Ir (space group Fm-3m), under a constant hydrostatic pressure of 4 GPa, in tension along [100], other stresses relaxed, stress and strain counted from the hydrostatic state by DFT (r2SCAN) (remark: past the first instability in r2SCAN) → transverse strain along [010] at 27.5% tensile strain -5.6 %, transverse strain along [010] at 30% tensile strain -5.9 %, transverse strain along [010] at 32.5% tensile strain -6.3 %
Fe (space group Im-3m), in tension along [111], other stresses relaxed by DFT (PBEsol) (remark: past the first instability in PBEsol) → transverse strain along [1-10] at 25% tensile strain -4.9 %, transverse strain along [1-10] at 27.5% tensile strain -5.3 %, transverse strain along [1-10] at 30% tensile strain -5.7 %, transverse strain along [1-10] at 32.5% tensile strain -6.2 %, transverse strain along [1-10] at 35% tensile strain -6.6 %
Al (space group Fm-3m), under a constant hydrostatic pressure of 4 GPa, in tension along [100], other stresses relaxed, stress and strain counted from the hydrostatic state by DFT (r2SCAN) (remark: past the first instability in r2SCAN) → lateral strain normal to both the tensile axis and [010] at 20% elongation -3.7 %, lateral strain normal to both the tensile axis and [010] at 22.5% elongation -3.9 %, lateral strain normal to both the tensile axis and [010] at 25% elongation -4.1 %, lateral strain normal to both the tensile axis and [010] at 27.5% elongation -4.3 %, lateral strain normal to both the tensile axis and [010] at 30% elongation -4.5 %, lateral strain normal to both the tensile axis and [010] at 32.5% elongation -4.7 %
GaN (space group P63mc), wurtzite structure, in tension along [2-1-13], other stresses relaxed by DFT (r2SCAN) → lateral strain normal to both the tensile axis and [01-10] at 1% elongation -0.3 %, lateral strain normal to both the tensile axis and [01-10] at 2.5% elongation -0.9 %, lateral strain normal to both the tensile axis and [01-10] at 5% elongation -1.7 %, lateral strain normal to both the tensile axis and [01-10] at 7.5% elongation -2.6 %, lateral strain normal to both the tensile axis and [01-10] at 10% elongation -3.5 %, lateral strain normal to both the tensile axis and [01-10] at 12.5% elongation -4.4 %